We ran RPBE on a Si₂Ge≡Ge• centre near the SiO$_{2}$/relaxed Si$_{0.5}$Ge$_{0.5}$(001) interface (0.9 Å into the Si0.5Ge0.5 from interface 1, total charge 0, reaction: Ge• + HCl → Ge-Cl + H) (remark: one path at one site in one model; the released atom ends up bonded, not free; an end point may not be fully relaxed; the path dips below its end; the products have a lower arrangement; not checked against measurements) and found that its energy of the final state relative to the neutral dangling bond alone and HCl in the gas is 1.36 eV.